Simulation summary

1. initially clean Cu(111) with 18.2 Cl atoms added per nm², recoil ejection of Cl from the surface, momentum imparted along the outward normal to the topmost atom, Cl, held to the surface by 2 Cl-Cu bonds, 0.66 nm² surface cell at 0 K: r2SCAN molecular dynamics (remark: not checked against measurements) estimated kinetic energy remaining in the outward motion of Cl once free of the surface, given a recoil of 4.337 eV 0.10 eV, estimated kinetic energy remaining in the outward motion of Cl once free of the surface, given a recoil of 5.645 eV 1.58 eV
2. GaN(0001) with 75% of a monolayer of Cl, counted per top Ga atom, recoil ejection of Cl from the surface, momentum imparted along the outward normal to Cl lying 0.24 Å below the uppermost atom and held to the surface by 2 Cl-Ga bonds, 1.05 nm² surface cell at 0 K: r2SCAN molecular dynamics (remark: not checked against measurements; the fragment may still share charge with the slab where its flight was stopped) estimated kinetic energy remaining in the outward motion of Cl once free of the surface, given a recoil of 4.682 eV 0.02 eV